Computed values

- Cd2PI (space group R-3m): rev-vdW-DF2 theoretical energy gap 0.00 eV